First-principles data

Task: estimate the revTPSS result for LuIn2Al in P4/mmm (with the lattice vectors of LuIn2Ga) (remark: doubtful: the k-mesh, or the interpolation on it, may be too coarse).
Answer: D(E) averaged from about 0.2 eV below to about 0.2 eV above E_F 0.455 states/eV per atom and average Fermi velocity 6.478 10⁵ m/s

Q: What does DFT (PBE) give for PtPdNi2Si4 in Pm (-3.6% biaxial strain in the (010) plane, other dimensions held)?
A: The D(E) averaged from about 0.2 eV below to about 0.2 eV above E_F is 0.302 states/eV per atom and the average of the two in-plane principal stresses (tension taken as positive) is -15.11 GPa.

Task: estimate the optB88-vdW result for rocksalt lanthanum arsenide (remark: doubtful).
Answer: D(E) averaged from about 0.2 eV below to about 0.2 eV above E_F 0.102 states/eV per atom

Task: estimate the DFT (LDA) result for CoNi3Si4 in R3.
Answer: D(E) averaged from about 0.2 eV below to about 0.2 eV above E_F 0.321 states/eV per atom

Q: What does DFT (PBEsol) give for SnReS3Se in P3m1?
A: The D(E) averaged from about 0.2 eV below to about 0.2 eV above E_F is 0.467 states/eV per atom, the spin polarization around the Fermi energy is 62.02 % and the largest on-site spin moment is 0.713 μ_B.

Q: What does WC give for NaPt2 in Fd-3m (with the lattice vectors of CaPt2)?
A: The D(E) averaged from about 0.2 eV below to about 0.2 eV above E_F is 0.437 states/eV per atom.

Task: estimate the DFT (PBEsol) result for TiNbSi4 in Amm2.
Answer: D(E) averaged from about 0.2 eV below to about 0.2 eV above E_F 0.413 states/eV per atom

Task: estimate the DFT (PBE) result for Fe3NiB2 in Fmm2 (+1.2% shear strain between [100] and [010]).
Answer: D(E) averaged from about 0.2 eV below to about 0.2 eV above E_F 0.586 states/eV per atom, spin polarization around the Fermi energy -13.26 % and largest on-site spin moment 2.165 μ_B

Task: estimate the DFT (LDA) result for ZnCTe2 in R3m.
Answer: D(E) averaged from about 0.2 eV below to about 0.2 eV above E_F 0.343 states/eV per atom and average Fermi velocity 4.469 10⁵ m/s

Q: What does DFT (PBEsol) give for TiBiFe2O6 in C2/m (remark: not the ground state)?
A: The D(E) averaged from about 0.2 eV below to about 0.2 eV above E_F is 0.505 states/eV per atom, the spin polarization around the Fermi energy is -31.30 % and the largest on-site spin moment is 1.723 μ_B.

Task: estimate the r²SCAN+rVV10 result for TaHfS3Te in P3m1 (at 0.5 GPa).
Answer: D(E) averaged from about 0.2 eV below to about 0.2 eV above E_F 0.499 states/eV per atom

Q: What does optB88-vdW give for PtMoSe3Te in P3m1?
A: The D(E) averaged from about 0.2 eV below to about 0.2 eV above E_F is 0.530 states/eV per atom.